DFT results

r2SCAN-D4//ωB97X-D3(BJ) predicts that the gas-phase dissociative electron attachment e⁻ + GaH(OtBu) → GaH⁻ + OtBu (remark: not checked against measurements) has a reaction threshold energy from thermochemistry at 0 K of 2.22 eV.